First-principles data

[r²SCAN] NbW8Mo [R3m]: V/N = 16.1 Å^3/atom
[r²SCAN+rVV10] LiTlMgTe2 [I-4m2]: V/N = 29.6 Å^3/atom
[r²SCAN] RbMnO2 [P-4]: V/N = 16.6 Å^3/atom
[r²SCAN] LiCuAsO4 [Imma]: V/N = 9.9 Å^3/atom
[r²SCAN+U] Mn3Pd2F10 [P-421m]: V/N = 13.5 Å^3/atom
[r²SCAN] Li2FeCrO4 [P-4m2]: V/N = 8.8 Å^3/atom
[r²SCAN] Ti2ON [I4_1/amd]: V/N = 9.6 Å^3/atom
[r²SCAN+U] AgMoF8 [P4/n]: V/N = 13.1 Å^3/atom